Computed values

Compound & Space group & System & Functional & Remark & Final-state energy for H$_{2}$ dissociation onto adjacent sites (r2SCAN) [eV] \\
\hline
ordered Mg$_{1.5}$Zn$_{0.5}$Au$_{3}$(010) & P2$_{1}$/m & - & DFT-r2SCAN & on (010), next to Au & 0.11 \\
Mg4Ag5In & P4/mmm & (105) surface & DFT-r2SCAN & on (105), nearest to Ag & 0.08 \\